{"formula": "WMoS2Te2", "sg": "P-6m2", "case": "+1.5% shear strain between [11-20] and [0001]", "xc": "PBE+D3(BJ)", "E_strained − E_unstrained [meV per atom]": 0.368, "shear component of the stress tensor [GPa]": 0.384}
{"formula": "SiGe", "sg": "Imm2", "case": "-1% isotropic strain within the (001) plane", "xc": "GFN1-xTB (tight binding)", "E_strained − E_unstrained [meV per atom]": 2.260, "average in-plane normal stress (+ tensile, − compressive) [GPa]": -1.583}
{"formula": "NaLiTa2O6", "sg": "R3", "case": "-3% biaxial strain in (10-10), no Poisson relaxation", "xc": "SevenNet-l3i5 (machine-learned potential)", "E_strained − E_unstrained [meV per atom]": 19.05, "average in-plane normal stress (+ tensile, − compressive) [GPa]": -9.334}
{"formula": "Ni9Al3C", "sg": "P4/mmm", "case": "+1.2% biaxial strain in the (001) plane", "xc": "PBE", "E_strained − E_unstrained [meV per atom]": 2.185, "average in-plane normal stress (+ tensile, − compressive) [GPa]": 2.687}
{"formula": "YAgSTe", "sg": "Pmm2", "case": "+2% biaxial strain in (001), no Poisson relaxation", "xc": "LDA", "E_strained − E_unstrained [meV per atom]": 8.171, "average in-plane normal stress (+ tensile, − compressive) [GPa]": 2.640}
{"formula": "Pt6GeSi2", "sg": "P-6", "case": "+1% uniaxial strain along [0001]", "xc": "PET-OMat-S (machine-learned potential)", "E_strained − E_unstrained [meV per atom]": 0.583, "σ (uniaxial, tension positive) [GPa]": 1.185}
{"formula": "ScGaN2", "sg": "C2/m", "case": "+3% biaxial strain in (001), no Poisson relaxation", "xc": "PBE", "E_strained − E_unstrained [meV per atom]": 25.09, "average in-plane normal stress (+ tensile, − compressive) [GPa]": 12.10}
{"formula": "TaNbV2O10", "sg": "P4", "case": "+2.25% shear strain between [100] and [001]", "xc": "PET-OMAD-S (machine-learned potential)", "E_strained − E_unstrained [meV per atom]": 0.728, "shear component of the stress tensor [GPa]": 0.791}
{"formula": "Ga3AlSb3As", "sg": "Amm2", "case": "+2.4% isotropic strain within the (001) plane", "xc": "LDA", "E_strained − E_unstrained [meV per atom]": 8.291, "average in-plane normal stress (+ tensile, − compressive) [GPa]": 1.991}
{"formula": "Mg3Ru2", "sg": "P4132", "case": "-0.5% isotropic strain within the (001) plane", "xc": "PET-OMAD-S (machine-learned potential)", "E_strained − E_unstrained [meV per atom]": 0.453, "average in-plane normal stress (+ tensile, − compressive) [GPa]": -0.905}
{"formula": "Sr4ZrTi3O12", "sg": "Pmmm", "case": "+1% isotropic strain within the (010) plane", "xc": "rigid-ion Morse (force field)", "E_strained − E_unstrained [meV per atom]": 2.692, "average in-plane normal stress (+ tensile, − compressive) [GPa]": 3.349}
{"formula": "WMo", "sg": "Cmmm", "case": "-2% isotropic strain within the (100) plane", "xc": "EAM (force field)", "E_strained − E_unstrained [meV per atom]": 21.32, "average in-plane normal stress (+ tensile, − compressive) [GPa]": -10.87}
{"formula": "WO3", "sg": "P-421m", "case": "+2.4% biaxial strain in the (001) plane, other dimensions held", "xc": "PBE", "E_strained − E_unstrained [meV per atom]": 14.53, "average in-plane normal stress (+ tensile, − compressive) [GPa]": 6.375}
{"formula": "low cristobalite (SiO2)", "case": "under uniaxial strain of -2% in the [110] direction", "xc": "non-SCC DFTB (tight binding)", "E_strained − E_unstrained [meV per atom]": 1.025, "σ (uniaxial, tension positive) [GPa]": -1.200}
{"formula": "PbSnSeTe", "sg": "P4/mmm", "case": "+3% isotropic strain within the (001) plane", "xc": "LDA", "E_strained − E_unstrained [meV per atom]": 21.75, "average in-plane normal stress (+ tensile, − compressive) [GPa]": 3.675}
{"formula": "Ta2WMo2", "sg": "Fmmm", "case": "under uniaxial strain of -1.6% in the [001] direction", "xc": "EAM (force field)", "E_strained − E_unstrained [meV per atom]": 3.676, "σ (uniaxial, tension positive) [GPa]": -4.433}
{"formula": "CoNiSi4", "sg": "C2/m", "case": "+3% isotropic strain within the (001) plane", "xc": "GFN1-xTB (tight binding)", "E_strained − E_unstrained [meV per atom]": 8.843, "average in-plane normal stress (+ tensile, − compressive) [GPa]": 3.232}
{"formula": "Sn2GeSi", "sg": "P3m1", "case": "+1.5% isotropic strain within the (0001) plane", "xc": "PBE", "E_strained − E_unstrained [meV per atom]": 4.385, "average in-plane normal stress (+ tensile, − compressive) [GPa]": 1.634}
{"formula": "GaAl7As8", "sg": "P-4m2", "case": "+2% isotropic strain within the (001) plane", "xc": "GFN1-xTB (tight binding)", "E_strained − E_unstrained [meV per atom]": 3.949, "average in-plane normal stress (+ tensile, − compressive) [GPa]": 1.401}
{"formula": "VW3MoC4N", "sg": "Cm", "case": "under uniaxial strain of +0.75% in the [100] direction", "xc": "MACE-MPA-0 (machine-learned potential)", "E_strained − E_unstrained [meV per atom]": 0.910, "σ (uniaxial, tension positive) [GPa]": 3.880}
{"formula": "β-Si3N4", "case": "+2.4% biaxial strain in (0001), no Poisson relaxation", "xc": "PBEsol", "E_strained − E_unstrained [meV per atom]": 21.31, "average in-plane normal stress (+ tensile, − compressive) [GPa]": 13.19}
{"formula": "HfTiO4", "sg": "I-4m2", "case": "+1% isotropic strain within the (110) plane", "xc": "LDA", "E_strained − E_unstrained [meV per atom]": 1.409, "average in-plane normal stress (+ tensile, − compressive) [GPa]": 2.006}
{"formula": "wurtzite GaN", "sg": "P63mc", "case": "+3% biaxial strain in the (0001) plane", "xc": "PBEsol", "E_strained − E_unstrained [meV per atom]": 25.57, "average in-plane normal stress (+ tensile, − compressive) [GPa]": 11.45}
{"formula": "NaYAsBr", "sg": "P4/mmm", "case": "-1% isotropic strain within the (001) plane", "xc": "CHGNet 0.3.0 (machine-learned potential)", "E_strained − E_unstrained [meV per atom]": 1.808, "average in-plane normal stress (+ tensile, − compressive) [GPa]": -1.188}
{"formula": "Ga8N5P3", "sg": "P3m1", "case": "-1.5% biaxial strain in the (0001) plane", "xc": "PET-OMAD-S+D3(BJ) (machine-learned potential)", "E_strained − E_unstrained [meV per atom]": 4.843, "average in-plane normal stress (+ tensile, − compressive) [GPa]": -3.747}
{"formula": "Ga5Al3N8", "sg": "Cm", "case": "+1.5% uniaxial strain along [001]", "xc": "SevenNet-l3i5 (machine-learned potential)", "E_strained − E_unstrained [meV per atom]": 2.088, "σ (uniaxial, tension positive) [GPa]": 3.966}
{"formula": "CsAuSe", "sg": "Cmcm", "case": "under uniaxial strain of +3.6% in the [100] direction", "xc": "MACE-MPA-0 (machine-learned potential)", "E_strained − E_unstrained [meV per atom]": 3.373, "σ (uniaxial, tension positive) [GPa]": 0.711}
{"formula": "β-SiC", "case": "under uniaxial strain of +2% in the [110] direction", "xc": "PET-MAD-S 1.6 (machine-learned potential)", "E_strained − E_unstrained [meV per atom]": 5.414, "σ (uniaxial, tension positive) [GPa]": 8.187}
{"formula": "NiFe", "sg": "C2/m", "case": "+0.8% uniaxial strain along [001]", "xc": "PET-OMat-S (machine-learned potential)", "E_strained − E_unstrained [meV per atom]": 0.482, "σ (uniaxial, tension positive) [GPa]": 1.761}
{"formula": "YAg4In", "sg": "F-43m", "case": "-1% isotropic strain within the (001) plane", "xc": "PET-MAD-S 1.6 (machine-learned potential)", "E_strained − E_unstrained [meV per atom]": 1.423, "average in-plane normal stress (+ tensile, − compressive) [GPa]": -1.141}
{"formula": "MgZn3O4", "sg": "P-4m2", "case": "uniaxial [110] strain of +4.5%, laterally clamped", "xc": "MACE-MPA-0 (machine-learned potential)", "E_strained − E_unstrained [meV per atom]": 11.67, "σ (uniaxial, tension positive) [GPa]": 6.534}
{"formula": "MoS2", "case": "atomically thin sheet, +1.6% in-plane uniaxial strain perpendicular to the shortest lattice vector", "xc": "LDA", "E_strained − E_unstrained [meV per atom]": 3.067, "σ2D (uniaxial, tensile positive) [N/m]": 2.121}